monoclinic Ge5Se6 [C2/m], neutral Ge vacancy (site 1 of 3), 33-atom cell, Ge-rich by DFT (PBEsol) => formation energy 1.1 eV